DFT results

DFT-r2SCAN predicts that InPt2Tb (P63/mmc) has an intensity reflection coefficient at 450 nm of 45 %, an intensity reflection coefficient at 550 nm of 48 %, an intensity reflection coefficient at 633 nm of 56 % and an intensity reflection coefficient at 650 nm of 57 %.
DFT-r2SCAN predicts that Ag4PoSe (Amm2) has an intensity reflection coefficient at 450 nm of 37 %, an intensity reflection coefficient at 550 nm of 34 %, an intensity reflection coefficient at 633 nm of 34 % and an intensity reflection coefficient at 650 nm of 34 %.
DFT-r2SCAN predicts that Hg2Au2RbCs (P-3m1) has an intensity reflection coefficient at 450 nm of 38 %, an intensity reflection coefficient at 550 nm of 30 %, an intensity reflection coefficient at 633 nm of 21 % and an intensity reflection coefficient at 650 nm of 18 %.
DFT-r2SCAN predicts that Chevrel phase Mo6HoS8 has an intensity reflection coefficient at 450 nm of 39 %, an intensity reflection coefficient at 550 nm of 46 %, an intensity reflection coefficient at 633 nm of 46 % and an intensity reflection coefficient at 650 nm of 45 %.
DFT-r2SCAN predicts that SnSc4AsSe2 (P2/m) has an intensity reflection coefficient at 450 nm of 37 %, an intensity reflection coefficient at 550 nm of 38 %, an intensity reflection coefficient at 633 nm of 41 % and an intensity reflection coefficient at 650 nm of 41 %.
DFT-r2SCAN gives Au2Pd8Ta (C2/m) an intensity reflection coefficient at 450 nm of 60 %, an intensity reflection coefficient at 550 nm of 65 %, an intensity reflection coefficient at 633 nm of 66 % and an intensity reflection coefficient at 650 nm of 66 %.
DFT-r2SCAN gives HfRuB4 (Cmmm) an intensity reflection coefficient at 450 nm of 47 %, an intensity reflection coefficient at 550 nm of 48 %, an intensity reflection coefficient at 633 nm of 50 % and an intensity reflection coefficient at 650 nm of 50 %.
DFT-r2SCAN predicts that Zr2Pd2Zn3 (C2/m) has an intensity reflection coefficient at 450 nm of 49 %, an intensity reflection coefficient at 550 nm of 52 %, an intensity reflection coefficient at 633 nm of 55 % and an intensity reflection coefficient at 650 nm of 57 %.